At the r²SCAN+U level, monoclinic Cr₂P₄O₁₃ [P2₁/c] shows a Λ50 (r2SCAN+U phonon BTE, 600 K) of 12.4 nm and a Γ_4ph/Γ_total of heat-carrying phonons at 600 K (r2SCAN+U, BTE) of 28.5 %.